Computed values

clean tungsten (110) surface, reaction [C4H10N]* + HfCp(NMe2)3 → NMe2* + [C4H10N]Hf(C5H5)(NMe2)2 (HfCp(NMe2)3 = (cyclopentadienyl)tris(dimethylamido)hafnium) at a full inhibitor layer of butylamine (bound by BuNH2 → C4H10N* + ½ H2; 6.1 per nm²), less one molecule per cell,, supercell area 1.48 nm², p_gas = 10 Pa; transition-state theory on optB88-vdW//r2SCAN+rVV10 (remark: not checked against measurements; from a constrained structure, not a true saddle; with estimated vibrations); log10 of the first-order rate constant for reaction of the adsorbed species, in s⁻¹, at 250 °C: -70.9
amorphous HfO2 with 6.7 OH per nm², reaction O-H* + HfCp(NMe2)3 → O-Hf(C5H5)(NMe2)2* + HNMe2 (HfCp(NMe2)3 = (cyclopentadienyl)tris(dimethylamido)hafnium) at a full inhibitor layer of butyltrihydroxysilane (bound by Si(nBu)(OH)3 + OH* → SiC4H11O3* + H2O; 4.2 per nm²), less one molecule per cell,, 1.19 nm² cell, gas at 10 Pa; transition-state theory on rev-vdW-DF2//r2SCAN+rVV10 (remark: not checked against measurements; a lower path may exist; from a constrained structure, not a true saddle; one patch of a glass that a learned potential made; the reference layer relaxed to a lower form; with estimated vibrations); log10 of the first-order rate constant for reaction of the adsorbed species, in s⁻¹, at 250 °C: -36.0
amorphous SiO2 with 4.1 OH per nm², reaction [C2H3O2]* + HfCp(OMe)3 → OMe* + [C2H3O2]Hf(C5H5)(OMe)2 (HfCp(OMe)3 = (cyclopentadienyl)trimethoxohafnium) at a full inhibitor layer of acetic acid (bound by AcOH + OH* → C2H3O2* + H2O; 3.4 per nm²), less one molecule per cell,, 1.45 nm² cell, gas at 10 Pa; transition-state theory on optB88-vdW//r2SCAN+rVV10 (remark: not checked against measurements; one patch of a glass that a learned potential made; the slab has a lower form; with estimated vibrations); log10 of the first-order rate constant for reaction of the adsorbed species, in s⁻¹, at 250 °C: 2.3
bare Ru(0001), reaction [C4H9S]* + HfCl4 → Cl* + [C4H9S]HfCl3 at a full inhibitor layer of butanethiol (bound by BuSH → C4H9S* + ½ H2; 5.7 per nm²), less one molecule per cell,, 1.57 nm² cell, gas at 10 Pa; transition-state theory on rev-vdW-DF2//r2SCAN+rVV10 (remark: not checked against measurements; from a constrained structure, not a true saddle; the top may be a constrained point on the way into the layer; with estimated vibrations); log10 of the first-order rate constant for reaction of the adsorbed species, in s⁻¹, at 250 °C: -0.6
amorphous Al₂O₃ with 7.2 OH/nm², reaction O-H* + MoO2Cl2 → O-MoO2Cl* + HCl at a full inhibitor layer of hexanethiol (bound by HexSH + OH* → C6H13S* + H2O; 4.5 per nm²), supercell area 1.11 nm², p_gas = 10 Pa; transition-state theory on ωB97M-V//r2SCAN+rVV10 (remark: not checked against measurements; one patch of a glass that a learned potential made; the slab has a lower form; with estimated vibrations); log10 of the first-order rate constant for reaction of the adsorbed species, in s⁻¹, at 400 °C: 1.2
amorphous Si₃N₄ with surface densities of 4.3 NH₂ and 4.3 NH per nm², reaction [C7H5O2]* + HfCl4 → Cl* + [C7H5O2]HfCl3 at a full inhibitor layer of benzoic acid (bound by PhCOOH + NH2* → C7H5O2* + NH3; 4.3 per nm²), less one molecule per cell,, supercell area 1.16 nm², p_gas = 10 Pa; transition-state theory on HSE06-D3(BJ)//r2SCAN+rVV10 (remark: not checked against measurements; its edge-sharing tetrahedra may be unusually reactive; one patch of a glass that a learned potential made; the slab has a lower form; with estimated vibrations); log10 of the first-order rate constant for reaction of the adsorbed species, in s⁻¹, at 250 °C: -6.4
hydroxylated monoclinic ZrO₂(1̄11) facet bearing 4.5 bridging OH groups per square nanometer, reaction MoOF4 → MoOF3* + F*, supercell area 1.33 nm², p_gas = 10 Pa; transition-state theory on rev-vdW-DF2//r2SCAN+rVV10 (remark: this method missed its lab check on sticking probabilities; includes a rearrangement of the surface; with estimated vibrations); log10 of the first-order rate constant for reaction of the adsorbed species, in s⁻¹, at 250 °C: 1.0
AlN(0001) fully covered by NH₂ and NH₃ in a 3:1 ratio, one per top Al site, reaction N-H* + Ru(chd)(CO)3 → N-Ru(CO)3(chd·H)* (with further changes of bonds; Ru(chd)(CO)3 = tricarbonyl(1,3-cyclohexadiene)ruthenium), supercell area 1.00 nm², p_gas = 10 Pa; transition-state theory on HSE06-D3(BJ)//r2SCAN+rVV10 (remark: r2SCAN+rVV10 missed its lab check on sticking probabilities; the polar slab has an unscreened field; with estimated vibrations); log10 of the first-order rate constant for reaction of the adsorbed species, in s⁻¹, at 250 °C: -12.4
amorphous Ta2O5 with 4.7 OH per nm², reaction O-H* + MoCl5 → O-MoCl4* + HCl at a full inhibitor layer of ethanol (bound by EtOH + OH* → C2H5O* + H2O; 4.7 per nm²), less one molecule per cell,, 1.27 nm² cell, gas at 10 Pa; transition-state theory on rev-vdW-DF2//r2SCAN+rVV10 (remark: not checked against measurements; a surface atom is drawn up, over an unknown barrier; from a constrained structure, not a true saddle; one patch of a glass that a learned potential made; the slab has a lower form; the top may be a constrained point on the way into the layer; with estimated vibrations); log10 of the first-order rate constant for reaction of the adsorbed species, in s⁻¹, at 400 °C: 6.0
bare WC(0001), ending in W, reaction [C6H5N]H* + Ru(EtCp)2 → [C6H5N]Ru(EtCp)* + EtCpH (Ru(EtCp)2 = bis(ethylcyclopentadienyl)ruthenium) at a full inhibitor layer of aniline (bound by aniline → C6H6N* + ½ H2; 3.4 per nm²), supercell area 0.88 nm², p_gas = 10 Pa; transition-state theory on optB88-vdW//r2SCAN+rVV10 (remark: not checked against measurements; crowded by its periodic images; with estimated vibrations); log10 of the first-order rate constant for reaction of the adsorbed species, in s⁻¹, at 250 °C: -2.5